Computed values

DFT (PBE) run on Cu1 Li1 Rh1 (space group #156) finished: net spin moment = 0.0 μB per atom
r2SCAN meta-GGA run on As1 Ga1 O1 Sr1 (space group #160) finished: net spin moment = 0.0 μB per atom
r2SCAN+rVV10 run on KInSe2 (space group I-42d) finished: net spin moment = 0.0 μB per atom
r2SCAN meta-GGA run on Cd1 In1 Sn1 Y1 (space group #47) finished: net spin moment = 0.0 μB per atom
HSE06 hybrid DFT run on Ga2 N4 Si1 Zn1 (space group #121) finished: net spin moment = 0.0 μB per atom
r2SCAN+rVV10 run on Br1 Cl2 Ir1 (space group #12) finished: net spin moment = 0.0 μB per atom
r2SCAN+rVV10 run on Ca1 I1 O7 Sb1 (space group #74) finished: net spin moment = 0.0 μB per atom
r2SCAN meta-GGA run on Cd1 Hg2 Li4 Pd1 (space group #139) finished: net spin moment = 0.0 μB per atom